DFT results

## a free-standing (01-12) film of 8 cation layers cut from α (corundum, R-3c) Al2O3, indexed on a 4.8 × 4.8 × 13.0 Å cell, with 2 HF taken up on each face per 24 Å² cell
r²SCAN+rVV10 results
remark: the same calculation in HSE06 missed its lab check; sensitive to the arrangement of H; the k-mesh can miss a band edge
mean bulk-based ionization potential (IP) of the top and bottom surfaces: 9.85 eV

## vacuum-separated ZrO₂ (101) slab containing 8 cation planes and constructed from the non-centrosymmetric orthorhombic structure (space group Pca2_1), P ∥ c, Cl⁻(ads) on the P+ face and H⁺(ads) on the P− face, 1 of each per 37 Å² cell
HSE06 on r²SCAN+rVV10 geometries results
remark: not checked against measurements; sensitive to the arrangement of H; the k-mesh can miss a band edge
IE (positive polar face): 7.90 eV
ionization energy of the negative polar surface: 6.67 eV
EA of the positively polarized surface: 2.86 eV
electron affinity (negative polarization face): 1.63 eV
computed band gap E_g (counting any surface states): 5.04 eV

## a free-standing (-101) film of 8 cation layers cut from monoclinic (P21/c) Hf0.5Zr0.5O2, Hf and Zr in alternate planes, with 3 × (O added as a peroxide) on each face per 35 Å² cell
one-shot HSE06 on r²SCAN+rVV10 orbitals and geometries results
remark: this method missed its lab check; the k-mesh can miss a band edge
mean bulk-based ionization potential (IP) of the top and bottom surfaces: 9.20 eV

## vacuum-separated HfO₂ (010) slab containing 6 cation planes and constructed from the non-centrosymmetric orthorhombic structure (space group Pca2_1), polarization axis c, -1.5% applied biaxial strain, adsorbate-free
r²SCAN+rVV10 results
remark: the same calculation in HSE06 missed its lab check; the k-mesh can miss a band edge
mean bulk-based ionization potential (IP) of the top and bottom surfaces: 8.04 eV

## cubic MgO (100) slab model (rock salt, Fm-3m, 8 cation layers, no substrate), 2×2 cell, with 1 × (3 O replaced by 2 N) on each face per 35 Å² cell
one-shot HSE06 on r²SCAN+rVV10 orbitals and geometries results
remark: not checked against measurements; the k-mesh can miss a band edge
ionisation energy I (mean of top and bottom faces): 5.75 eV
electron affinity χ (two-surface average): 3.96 eV
computed band gap E_g (counting any surface states): 1.79 eV

## a free-standing (01-11) film of 6 cation layers cut from hexagonal (P-3m1) La2O3, indexed on a 3.9 × 3.9 × 6.1 Å cell, 2×1 cell, with 3 HCl taken up on each face per 55 Å² cell
r²SCAN+rVV10 results
remark: not checked against measurements; sensitive to the arrangement of H; the k-mesh can miss a band edge
surface ionization potential on the side where the vacuum level lies higher: 7.46 eV
ionisation energy on the lower-vacuum-level side: 7.42 eV
electron affinity χ on the side with the higher vacuum level: 3.27 eV
E_vac − E_CBM on the side where the vacuum level is lower: 3.23 eV
computed band gap E_g (counting any surface states): 4.19 eV

## unsupported (001) thin film of β-phase (C2/m) Ga₂O₃ with a thickness of 6 cation layers, 2×1 slab with HF adsorbed on both sides, 2 per 37 Å² on each, indexed to a 12.2 × 3.0 × 5.8 Å cell
r²SCAN+rVV10 results
remark: not checked against measurements; sensitive to the arrangement of H; the k-mesh can miss a band edge
ionisation energy I (mean of top and bottom faces): 8.59 eV
electron affinity χ (two-surface average): 5.32 eV
computed band gap E_g (counting any surface states): 3.27 eV

## unsupported ultrathin film of rutile-phase TiO₂ (P42/mnm) consisting of 5 cation planes parallel to (001), no adsorbates
r²SCAN+rVV10 results
remark: the same calculation in HSE06 missed its lab check; the k-mesh can miss a band edge
mean bulk-based ionization potential (IP) of the top and bottom surfaces: 5.66 eV